Calculated properties

With DFT-r2SCAN, we obtain for a Sn_{Si}-Si_{i} pair in diamond cubic silicon (spin-polarized, total moment 0 μB at charge state +2 and 1 μB at charge state +1) (remark: one charge is never the lowest (negative U); this method missed its lab check) an ε(2+/+) − Ev of 0.46 eV and an Ec − ε(2+/+) of 0.31 eV.

Calculations on Zn substituting for B in Al7BN8 (Cm, monoclinic) (chemically ordered alloy) with DD-RSH-CAM (remark: a charge may not be stable; a lower state may be missing; the carriers may be the host's own; this method missed its lab check) yield an ε(-/3-) − Ev of 5.66 eV and an Ec − ε(-/3-) of 0.26 eV.

With DFT-HSE06, we obtain for interstitial P in BN (F-43m) (remark: a lower state may be missing; the host's gap may be too narrow; the guest may have taken a host atom's site; this method missed its lab check) an ε(3+/+) − Ev of 1.75 eV, an Ec − ε(3+/+) of 4.04 eV, an ε(+/0) − Ev of 4.61 eV, an Ec − ε(+/0) of 1.18 eV, an ε(0/-) − Ev of 5.46 eV and an Ec − ε(0/-) of 0.33 eV.

With DFT-r2SCAN, we obtain for Ge on Si's site next to a vacancy of N in beta-Si3N4 (P63/m) (on the N site with 3 Si neighbours at a mean 1.73 Å, net spin 0 μB at charge +1 and 1 μB at charge 0, in a metastable form at charge +1) (remark: this method missed its lab check) an ε(+/0) − Ev of 1.93 eV and an Ec − ε(+/0) of 3.06 eV.